Calculated properties

According to PBEsol, WRuO<sub>4</sub> (100) (space group Cmmm) (thickness t = 10.1 Å) has a mean distance to the nearest neighbour of 1.921 Å, a distance between the film's outermost nuclei of 9.770 Å and a shortest distance between two atoms of 1.801 Å. According to PBE, PbCl2-type BaI<sub>2</sub> (010) (thickness t = 10.9 Å) has a mean distance to the nearest neighbour of 3.485 Å, a distance between the film's outermost nuclei of 11.24 Å and a shortest distance between two atoms of 3.484 Å. At the PBE level, Au (111) (space group Fm-3m) (thickness t = 12.0 Å) shows a mean distance to the nearest neighbour of 2.924 Å, a distance between the film's outermost nuclei of 9.557 Å and a shortest distance between two atoms of 2.914 Å. According to PBEsol, alpha-Fe (001) (thickness t = 4.3 Å) has a mean distance to the nearest neighbour of 2.413 Å, a distance between the film's outermost nuclei of 2.772 Å and a shortest distance between two atoms of 2.413 Å. According to PBEsol, a (11-20)-oriented film of ordered Cd<sub>0.5</sub>Zn<sub>0.5</sub>Te (≈9-Å-thick layer, film plane {110} in the underlying cubic frame, outermost Te exchanged for S) has a mean distance to the nearest neighbour of 2.508 Å, a height between the outermost atoms of 6.708 Å and a distance from a replaced site to the nearest atom of the rest of the film of 2.279 Å. At the LDA level, CoAuCuIn (110) (space group F-43m) (thickness t = 6.4 Å) shows a mean distance to the nearest neighbour of 2.582 Å, a distance between the film's outermost nuclei of 4.722 Å and a shortest distance between two atoms of 2.527 Å. At the PBEsol level, the (101) facet of Ba-122 (BaFe<sub>2</sub>As<sub>2</sub>) (thickness t = 3.7 Å) (remark: doubtful) shows a mean distance to the nearest neighbour of 2.435 Å, a distance between the film's outermost nuclei of 3.105 Å and a shortest distance between two atoms of 2.235 Å. According to PBE, Al2GaInN4(010) surface (space group Cm, no. 8) (4.9 Å film) has a mean distance to the nearest neighbour of 1.884 Å, a distance between the film's outermost nuclei of 3.486 Å and a shortest distance between two atoms of 1.800 Å.